Computed values

Compound  Symmetry  Theory  Crystallographic density Dx [g/cm3]  Mean nearest-neighbour (NN) spacing [Å]  a-axis lattice constant [Å]  Unit cell dimension b [Å]  Lattice parameter c [Å]  Average N-site bond length (4 nearest neighbors) [Å]
In4NAs3  Pmm2  LDA  6.156  2.375  4.043  8.202  5.678  2.219